Simulation summary

Ni3Si (#221), ordered fcc (L1_2), tensile axis ∥ [100], σij = 0 except for the axial component by DFT (PBEsol) (remark: the same calculation in r2SCAN missed its lab check; in r2SCAN an instability sets in before the peak) -> ideal tensile strength (first peak of the true stress) 43.2 GPa
AlAs (F-43m), under a constant hydrostatic tension of 2 GPa, in tension along [100], other stresses relaxed, stress and strain counted from the hydrostatic state by DFT (PBEsol) (remark: not checked against measurements) -> ideal tensile strength (first peak of the true stress) 20.8 GPa, engineering tensile strain at the peak stress 32.5 %
BeO (#186), wurtzite phase, under uniaxial tensile stress in the [10-10] direction by DFT (r2SCAN) (remark: this method missed its lab check) -> ideal tensile strength (first peak of the true stress) 38.3 GPa, ratio of the ideal strength to the Young's modulus 0.093
Σ3 (111)[1-10] symmetric tilt grain boundary of face-centred cubic silver, tensile test perpendicular to the GB plane at 0 K with fixed in-plane lattice parameters, 12-site bicrystal 2.9 Å wide at its narrowest, GBs 14 Å apart, E_cut = 450 eV by RPBE (remark: not checked against measurements; usually a few % past an instability) -> ideal tensile strength (the highest normal stress) 9.3 GPa
Zr substituting for Al at the Σ5 (210)[001] symmetric tilt grain boundary in CsCl-type NiAl, 88-site bicrystal (narrowest width 5.7 Å, GBs 14 Å apart) with one Zr per 0.37 nm² of GB, stretched normal to the GB plane at 0 K with the lateral cell vectors frozen by DFT (PBEsol) (remark: not checked against measurements; usually a few % past an instability) -> ideal tensile strength (the highest normal stress) 19.6 GPa
SiC (#186), wurtzite phase, under uniaxial tensile stress in the [10-10] direction by RPBE (remark: the same calculation in r2SCAN missed its lab check) -> ideal tensile strength (first peak of the true stress) 49.3 GPa
Ru (P63/mmc), ordered alloy with Co on 1 of 16 Ru sites, neutral Ru15Co cell of symmetry P-6m2, in tension along [0001], other stresses relaxed by DFT (PBEsol) (remark: not checked against measurements; may be of another magnetic state; earlier instabilities weren't tested; the pure host has one before its peak) -> ideal tensile strength (first peak of the true stress) 43.8 GPa, engineering tensile strain at the peak stress 10 %, change in the ideal tensile strength from the pure host's -8.2 %
CoSi2 (#225), C1 (fluorite) structure, fully relaxed tensile deformation in the [211] direction by DFT (PBEsol) (remark: the same calculation in r2SCAN missed its lab check; in r2SCAN an instability sets in before the peak) -> ideal tensile strength (first peak of the true stress) 30.3 GPa
InP (#216), periodically ordered alloy containing 1 Mg_In per 8 In lattice sites, electrically neutral F-43m cell of In7MgP8, tensile test along [111], fully relaxed apart from the imposed strain by DFT (PBEsol) (remark: not checked against measurements; earlier instabilities weren't tested) -> ideal tensile strength (first peak of the true stress) 12.0 GPa, engineering tensile strain at the peak stress 16.9 %, change in the ideal tensile strength from the pure host's -3.9 %
TiN (Fm-3m), ordered alloy with O on 1 of 8 N sites, neutral Ti8N7O cell of symmetry Fm-3m, in tension along [100], other stresses relaxed by DFT (PBEsol) (remark: not checked against measurements; earlier instabilities weren't tested; the pure host has one before its peak) -> ideal tensile strength (first peak of the true stress) 30.8 GPa, engineering tensile strain at the peak stress 12.5 %, change in the ideal tensile strength from the pure host's -7.4 %
NbC (#225), tensile axis ∥ [111], all other σij = 0 by RPBE (remark: the same calculation in r2SCAN missed its lab check; in r2SCAN an instability sets in before the peak) -> ideal tensile strength (first peak of the true stress) 73.0 GPa
Cu (Fm-3m), ordered alloy with Pd on 1 of 16 Cu sites, neutral Cu15Pd cell of symmetry Im-3m, in tension along [110], other stresses relaxed by DFT (PBEsol) (remark: not checked against measurements; earlier instabilities weren't tested) -> ideal tensile strength (first peak of the true stress) 5.57 GPa, engineering tensile strain at the peak stress 7.5 %
Ge3N4 (#176), β-Si3N4 type, [2-1-10] tension, other stress components relaxed by HSE06 on r²SCAN geometries (remark: the same calculation in r2SCAN missed its lab check) -> ideal tensile strength (estimated at r2SCAN's peak strain) 41.6 GPa
HfSi2 (#63), C49 (axes c < a < b), relaxed uniaxial tension in the [001] direction by DFT (PBEsol) (remark: the same calculation in r2SCAN missed its lab check; in r2SCAN an instability sets in before the peak) -> ideal tensile strength (first peak of the true stress) 25.2 GPa
V2AlC (#194), MAX phase, uniaxial tension along [0001], all other stress components relaxed by DFT (PBEsol) (remark: the same calculation in r2SCAN missed its lab check) -> ideal tensile strength (first peak of the true stress) 33.5 GPa
W (Im-3m), ordered alloy with Ga on 1 of 16 W sites, neutral W15Ga cell of symmetry Pm-3m, in tension along [100], other stresses relaxed by DFT (PBEsol) (remark: not checked against measurements; earlier instabilities weren't tested) -> ideal tensile strength (first peak of the true stress) 24.0 GPa, engineering tensile strain at the peak stress 12.5 %, change in the ideal tensile strength from the pure host's -19.7 %
Σ3 (111)[1-10] symmetric tilt grain boundary in L12 Al3Sc, tensile test perpendicular to the GB plane at 0 K with fixed in-plane lattice parameters, 40-site bicrystal 5.8 Å wide at its narrowest, GBs 12 Å apart, E_cut = 450 eV by DFT (PBEsol) (remark: not checked against measurements; usually a few % past an instability) -> ideal tensile strength (the highest normal stress) 14.9 GPa
Pt2Si (#139), tensile axis ∥ [100], all other σij = 0 by DFT (r2SCAN) (remark: this method missed its lab check; the crystal gives way abruptly) -> ideal tensile strength (first peak of the true stress) 14.2 GPa
Ti2AlC (#194), MAX phase, uniaxial tension along [2-1-10], all other stress components relaxed by DFT (r2SCAN) (remark: this method missed its lab check) -> ideal tensile strength (first peak of the true stress) 33.6 GPa, ratio of the ideal strength to the Young's modulus 0.111
NbN (Fm-3m), under a constant hydrostatic pressure of 4 GPa, in tension along [100], other stresses relaxed, stress and strain counted from the hydrostatic state by DFT (r2SCAN) (remark: not checked against measurements; in r2SCAN the structure is unstable, or nearly so, even before it's strained; earlier instabilities weren't tested) -> ideal tensile strength (first peak of the true stress) 33.1 GPa, engineering tensile strain at the peak stress 12.5 %
Ge (#227), periodically ordered alloy containing 1 C_Ge per 16 Ge lattice sites, electrically neutral F-43m cell of Ge15C, tensile test along [111], fully relaxed apart from the imposed strain by DFT (r2SCAN) (remark: not checked against measurements; earlier instabilities weren't tested) -> ideal tensile strength (first peak of the true stress) 11.6 GPa, engineering tensile strain at the peak stress 15 %, change in the ideal tensile strength from the pure host's -20.6 %
Σ = 3 (111)/[1-10] symmetric tilt boundary in CsCl-structured RuAl, tensile test perpendicular to the GB plane at 0 K with fixed in-plane lattice parameters, 28-site bicrystal 4.2 Å wide at its narrowest, GBs 12 Å apart, E_cut = 450 eV by DFT (r2SCAN) (remark: not checked against measurements; usually a few % past an instability) -> ideal tensile strength (the highest normal stress) 28.6 GPa
WC (#187), WC structure, uniaxial tensile stress along [2-1-10] superimposed on a constant 2 GPa hydrostatic tension, stress and strain measured from the hydrostatically prestressed state by RPBE (remark: not checked against measurements) -> ideal tensile strength (first peak of the true stress) 61.2 GPa, engineering tensile strain at the peak stress 25 %
GaN (P63mc), ordered alloy with B on 1 of 8 Ga sites, wurtzite structure, neutral Ga7BN8 cell of symmetry P3m1, in tension along [0001], other stresses relaxed by RPBE (remark: not checked against measurements; earlier instabilities weren't tested; the crystal gives way abruptly) -> ideal tensile strength (first peak of the true stress) 21.4 GPa, engineering tensile strain at the peak stress 8.1 %